Q: What does r²SCAN ΔSCF on r²SCAN+rVV10 geometries give for a surface Ni atom (bonded to 4 Si, and to S of the adsorbate; 0.2 Å above the adsorbate-free surface's top heavy atom) beside intact adsorbed MeSH on bare NiSi(010), in the setting Pnma, whose b is the shortest axis (coverage 0.89 per nm²) (remark: its lab check passed, but had no case like this; the thin slab distorts; the surface is metastable, as it has a lower form; at best metastable, as a reacted form is lower)?
A: The ΔBE(Ni 2p3/2) vs. the substrate peak is -0.67 eV, the initial-state contribution to the Ni 2p3/2 core-level shift relative to the substrate peak is -0.63 eV and the relaxation contribution to the Ni 2p3/2 chemical shift with respect to the substrate peak is -0.04 eV.